Calculated properties

DFT-r2SCAN gives La₃CoRh (space group No. 11) a cell volume per atom of 28 Å^3/atom.